DFT results

Crystal, Space group, Functional, Drude plasma energy ħΩ_p [eV], RMS Fermi velocity [×10⁵ m/s], ρ0 × λ [×10⁻¹⁶ Ω m²], Minimum unscreened plasma frequency [eV], "ωp,max [eV]", ρ × λ (best axis) [×10⁻¹⁶ Ω m²]
tetragonal intermetallic LaMg₃Rh₄, "P4/mmm, No. 123", DFT (r2SCAN), 4.58, 4.92, 12.1, 4.32, 4.71, 12.0
orthorhombic strontium copper hafnium sulfide (Sr₂CuHfS₅), "Cmc2₁, No. 36", DFT (r2SCAN), 1.73, 2.77, 47.4, 0.41, 2.54, 22.8
Ca2Pt2ZnSn3, Cm, DFT (r2SCAN), 4.02, 6.79, 22.4, 3.37, 4.91, 15.3
hexagonal strontium gold germanide (SrAuGe), "P-6m2, No. 187", DFT (r2SCAN), 4.61, 6.54, 16.7, 3.71, 4.99, 16.0